First-principles data

crystal; symmetry; theory; average volume per atom [Å³ per atom]
Hf3 Si2; P4/mbm; DFT (PBEsol); 17.6
Cd2 Hg1 Se2 Te1; Imm2; Stillinger-Weber (force field); 29.7